{"formula": "tetragonal PuGa6", "sg": "P4/nbm", "case": "Ga-site Pb (5-fold site), 1 in every 24 substituted", "xc": "DFT-PBEsol", "remark": "not the ground state", "energy of substitution [eV]": 1.0}